{"formula": "MgGeP2", "sg": "Cm", "expt.": "MgGeP2 (sphalerite, F-43m): band gap 2.0 eV", "xc": "HSE06 hybrid DFT", "calculated E_g [eV]": 0.00}
{"formula": "Ni2Co2IrSi10", "sg": "R3m", "case": "at 3 GPa", "xc": "HSE06 hybrid DFT", "calculated E_g [eV]": 0.00}